Calculated properties

ZrHfC [C2/m] / DFT (r2SCAN) / product of resistivity and electron mean free path along the least favourable axis 21.2 ×10⁻¹⁶ Ω m²
Mg4Ir2InSi [P-6m2] / DFT (r2SCAN) / product of resistivity and electron mean free path along the least favourable axis 20.8 ×10⁻¹⁶ Ω m²
CuNi₆B₂ [Immm] / DFT (r2SCAN) / product of resistivity and electron mean free path along the least favourable axis 19.9 ×10⁻¹⁶ Ω m²
CoAu5Zn6 [C2/m] / DFT (r2SCAN) / product of resistivity and electron mean free path along the least favourable axis 19.2 ×10⁻¹⁶ Ω m²
CaYRhGe2 [C2/m] / DFT (r2SCAN) / product of resistivity and electron mean free path along the least favourable axis 52.9 ×10⁻¹⁶ Ω m²
AuRhSc₂ [P4/mmm] / DFT (r2SCAN) / product of resistivity and electron mean free path along the least favourable axis 12.4 ×10⁻¹⁶ Ω m²
In₇Ir₂Zr [I4/mmm] / DFT (r2SCAN) / product of resistivity and electron mean free path along the least favourable axis 33.2 ×10⁻¹⁶ Ω m²
Ga₃AgCu₄La₂ [P4̄m2] / DFT (r2SCAN) / product of resistivity and electron mean free path along the least favourable axis 24.9 ×10⁻¹⁶ Ω m²
Al₃CuSc₆ [P2₁/m] / DFT (r2SCAN) / product of resistivity and electron mean free path along the least favourable axis 50.4 ×10⁻¹⁶ Ω m² / transport spin polarisation 3 %
Cu₂Hf [I4/mmm] / DFT (r2SCAN) / product of resistivity and electron mean free path along the least favourable axis 43.5 ×10⁻¹⁶ Ω m²
PdNiBaAs₂ [I4̄m2] / DFT (r2SCAN) / product of resistivity and electron mean free path along the least favourable axis 36.2 ×10⁻¹⁶ Ω m²
GaZn₂Au₆ [C2/m] / DFT (r2SCAN) / product of resistivity and electron mean free path along the least favourable axis 11.7 ×10⁻¹⁶ Ω m²
AuAg₂RhBa₈ [P2/m] / DFT (r2SCAN) / product of resistivity and electron mean free path along the least favourable axis 61.5 ×10⁻¹⁶ Ω m²
Nb₂TaSb [P4₂/mmc] / DFT (r2SCAN) / product of resistivity and electron mean free path along the least favourable axis 33.3 ×10⁻¹⁶ Ω m²
TlCuSn2S4 [Cmcm] / DFT (r2SCAN) / product of resistivity and electron mean free path along the least favourable axis 643 ×10⁻¹⁶ Ω m²
La3Mg4Ir4 [Immm] / DFT (r2SCAN) / product of resistivity and electron mean free path along the least favourable axis 31.3 ×10⁻¹⁶ Ω m²
BaPtSbO6 [P312] / DFT (r2SCAN) / product of resistivity and electron mean free path along the least favourable axis 716 ×10⁻¹⁶ Ω m² / transport spin polarisation -100 %
La2RhIr [Amm2] / DFT (r2SCAN) / product of resistivity and electron mean free path along the least favourable axis 56.7 ×10⁻¹⁶ Ω m²
RhNiZrSi₂ [I4̄m2] / DFT (r2SCAN) / product of resistivity and electron mean free path along the least favourable axis 20.3 ×10⁻¹⁶ Ω m²
Zn₆Au₂Cu [Immm] / DFT (r2SCAN) / product of resistivity and electron mean free path along the least favourable axis 11.0 ×10⁻¹⁶ Ω m²
Ni8SiP2 [Immm] / DFT (r2SCAN) / product of resistivity and electron mean free path along the least favourable axis 20.9 ×10⁻¹⁶ Ω m²
BaMg9Rh2 [I41/amd] / DFT (r2SCAN) / product of resistivity and electron mean free path along the least favourable axis 24.1 ×10⁻¹⁶ Ω m²
SnTiZrC [P3̄m1] / DFT (r2SCAN) / product of resistivity and electron mean free path along the least favourable axis 57.5 ×10⁻¹⁶ Ω m²
CaHf2N3 [Immm] / DFT (r2SCAN) / product of resistivity and electron mean free path along the least favourable axis 36.7 ×10⁻¹⁶ Ω m²
InCu₂Ba₂ [Cmmm] / DFT (r2SCAN) / product of resistivity and electron mean free path along the least favourable axis 24.0 ×10⁻¹⁶ Ω m²
Au₃Y₂La [P4/mmm] / DFT (r2SCAN) / product of resistivity and electron mean free path along the least favourable axis 20.8 ×10⁻¹⁶ Ω m²
Sn₃Ag₂Se₆ [C2/m] / DFT (r2SCAN) / product of resistivity and electron mean free path along the least favourable axis 35.8 ×10⁻¹⁶ Ω m²
Ir₅Fe [Cm] / DFT (r2SCAN) / product of resistivity and electron mean free path along the least favourable axis 17.5 ×10⁻¹⁶ Ω m²
ZnRh₄Y₃ [P4/mmm] / DFT (r2SCAN) / product of resistivity and electron mean free path along the least favourable axis 17.1 ×10⁻¹⁶ Ω m²
Pt₃IrNi₁₂ [P4/mmm] / DFT (r2SCAN) / product of resistivity and electron mean free path along the least favourable axis 8.46 ×10⁻¹⁶ Ω m² / transport spin polarisation 44 %
Pd₆Ti₅Zr [Cmmm] / DFT (r2SCAN) / product of resistivity and electron mean free path along the least favourable axis 12.0 ×10⁻¹⁶ Ω m² / transport spin polarisation 4 %
Rh₂GeP [Pmc2₁] / DFT (r2SCAN) / product of resistivity and electron mean free path along the least favourable axis 45.3 ×10⁻¹⁶ Ω m²